Mg and Si co-doped wurtzite Al₀.₆₇Sc₀.₃₃N (2.08% and 2.08% of cation sites, respectively) (stress-free, one quasi-random Al30Sc16SiMgN48 cell, single domain) was studied in r²SCAN (remark: the same calculation in r2SCAN+rVV10 missed its lab check), where its piezoelectric strain coefficient d33 equals 20.2 pm/V, its piezoelectric strain coefficient d31 equals -7.3 pm/V, its piezoelectric strain coefficient d15 equals -2.3 pm/V and its thin-film piezoelectric coefficient d33,f along c, substrate-clamped equals 11.29 pm/V. HfO₂ (polar orthorhombic, No. 29) doped with Mg and Mo on 6.25% and 6.25% of the cation sites respectively (stress-free, one quasi-random Hf28Mg2Mo2O64 cell, single domain, axis 1 the long one and 3 along the polarization as counted from fluorite) was studied in r2SCAN+rVV10 (remark: not checked against measurements), where its piezoelectric strain coefficient d33 equals -2.1 pm/V, its piezoelectric strain coefficient d31 equals -5.3 pm/V, its piezoelectric strain coefficient d32 equals -1.7 pm/V, its piezoelectric strain coefficient d15 equals -4.0 pm/V, its piezoelectric strain coefficient d24 equals 7.6 pm/V and its thin-film piezoelectric coefficient d33,f along c, substrate-clamped equals -4.00 pm/V. wurtzite ZnO with Ge on 2.08% of the cation sites and compensating vacancies on 2.08% of the cation sites (stress-free, one quasi-random Zn46GeO48 cell, single domain) was studied in GGA-PBEsol (remark: the same calculation in r2SCAN+rVV10 missed its lab check), where its piezoelectric strain coefficient d33 equals 12.1 pm/V, its piezoelectric strain coefficient d31 equals -6.2 pm/V, its piezoelectric strain coefficient d15 equals -13.8 pm/V and its thin-film piezoelectric coefficient d33,f along c, substrate-clamped equals 6.04 pm/V. ZrO₂ (polar orthorhombic, No. 29) doped with Ga and V on 3.12% and 3.12% of the cation sites respectively (stress-free, one quasi-random Zr30GaVO64 cell, single domain, axis 1 the long one and 3 along the polarization as counted from fluorite) was studied in r²SCAN (remark: not checked against measurements), where its piezoelectric strain coefficient d33 equals -2.0 pm/V, its piezoelectric strain coefficient d31 equals -7.8 pm/V, its piezoelectric strain coefficient d32 equals -2.8 pm/V, its piezoelectric strain coefficient d15 equals -8.5 pm/V, its piezoelectric strain coefficient d24 equals 11.0 pm/V and its thin-film piezoelectric coefficient d33,f along c, substrate-clamped equals -4.69 pm/V. Within r2SCAN+rVV10, Zr-substituted wurtzite ZnO (cation-site fraction 4.17%) with compensating cation vacancies (cation-site fraction 4.17%) (stress-free, one quasi-random Zn44Zr2O48 cell, single domain) (remark: this method missed its lab check) is found to have a piezoelectric strain coefficient d33 of 17.5 pm/V, a piezoelectric strain coefficient d31 of -8.1 pm/V, a piezoelectric strain coefficient d15 of -14.6 pm/V and a thin-film piezoelectric coefficient d33,f along c, substrate-clamped of 7.59 pm/V. Within LDA, polar orthorhombic (Pca21) ZrO2 with Mg on 6.25% of the cation sites and Nb on 12.5% of the cation sites (stress-free, one quasi-random Zr26Nb4Mg2O64 cell, single domain, axis 1 the long one and 3 along the polarization as counted from fluorite) (remark: not checked against measurements) is found to have a piezoelectric strain coefficient d33 of -3.4 pm/V, a piezoelectric strain coefficient d31 of -2.0 pm/V, a piezoelectric strain coefficient d32 of -3.0 pm/V, a piezoelectric strain coefficient d15 of -2.3 pm/V, a piezoelectric strain coefficient d24 of 10.7 pm/V and a thin-film piezoelectric coefficient d33,f along c, substrate-clamped of -5.03 pm/V. Within HSE, calcium-doped wurtzite ZnS (25% of cation sites) (stress-free, one quasi-random Zn36Ca12S48 cell, single domain) (remark: not checked against measurements; uncertain, as one strain is very soft) is found to have a piezoelectric strain coefficient d33 of 22.0 pm/V, a piezoelectric strain coefficient d31 of -8.6 pm/V and a piezoelectric strain coefficient d15 of -8.4 pm/V. HfO₂ (polar orthorhombic, No. 29) doped with Si and Ce on 3.12% and 3.12% of the cation sites respectively (stress-free, one quasi-random Hf30SiCeO64 cell, single domain, axis 1 the long one and 3 along the polarization as counted from fluorite) was studied in r²SCAN (remark: not checked against measurements; uncertain, as one strain is very soft), where its piezoelectric strain coefficient d33 equals -1.9 pm/V, its piezoelectric strain coefficient d31 equals -6.0 pm/V, its piezoelectric strain coefficient d32 equals -1.4 pm/V, its piezoelectric strain coefficient d15 equals -5.7 pm/V and its piezoelectric strain coefficient d24 equals 12.0 pm/V. Within r²SCAN, HfO₂ (polar orthorhombic, No. 29) doped with Ca and W on 3.12% and 3.12% of the cation sites respectively (stress-free, one quasi-random Hf30CaWO64 cell, single domain, axis 1 the long one and 3 along the polarization as counted from fluorite) (remark: not checked against measurements) is found to have a piezoelectric strain coefficient d33 of -1.6 pm/V, a piezoelectric strain coefficient d31 of -5.6 pm/V, a piezoelectric strain coefficient d32 of -1.6 pm/V, a piezoelectric strain coefficient d15 of -4.1 pm/V, a piezoelectric strain coefficient d24 of 6.8 pm/V and a thin-film piezoelectric coefficient d33,f along c, substrate-clamped of -3.50 pm/V. Within LDA, HfO₂ (polar orthorhombic, No. 29) doped with Al and V on 9.38% and 9.38% of the cation sites respectively (stress-free, one quasi-random Hf26Al3V3O64 cell, single domain, axis 1 the long one and 3 along the polarization as counted from fluorite) (remark: not checked against measurements; functionals disagree widely) is found to have a piezoelectric strain coefficient d33 of -2.6 pm/V and a thin-film piezoelectric coefficient d33,f along c, substrate-clamped of -4.58 pm/V. Within r²SCAN, calcium-doped wurtzite ZnS (4.17% of cation sites) (stress-free, one quasi-random Zn46Ca2S48 cell, single domain) (remark: not checked against measurements) is found to have a piezoelectric strain coefficient d33 of 3.4 pm/V, a piezoelectric strain coefficient d31 of -1.9 pm/V, a piezoelectric strain coefficient d15 of -4.5 pm/V and a thin-film piezoelectric coefficient d33,f along c, substrate-clamped of 2.05 pm/V.